At the DFT (PBEsol) level, half-Heusler NiSbSc shows a bulk modulus B0 of 115 GPa.

At the DFT (PBEsol) level, AlInN₂ (P3m1) shows a bulk modulus B0 of 162 GPa.